First-principles data

crystal	symmetry	method	site magnetic moment (max.) [μB]	magnetization [T]	modulus of the electron spin polarization P(E_F) [%]
Ba1 C1	C2/m, monoclinic	DFT-r2SCAN	0.05	0.00	0.00